With B3LYP, we obtain for vacancy-ordered double perovskite Cs₂TeI₆ a computed min. direct gap of 2.73 eV. Calculations on Ca2MgSi2O7 in P-421m with r2SCAN yield a high-frequency relative permittivity of 2.74.